Calculated properties

Ba2SrTiMoO8 [No. 160]; PBEsol; density: 5.020 g/cm³; mean distance to the nearest neighbour: 1.949 Å; lattice constant a: 5.862 Å; lattice constant c: 21.14 Å; mean distance from Sr to its 4 nearest neighbours: 2.579 Å
SnGeSeS3 [No. 1]; PBEsol; density: 3.861 g/cm³; mean distance to the nearest neighbour: 2.286 Å; lattice constant a: 5.685 Å; lattice constant b: 5.787 Å; lattice constant c: 6.229 Å; mean distance from S to its 2 nearest neighbours: 2.329 Å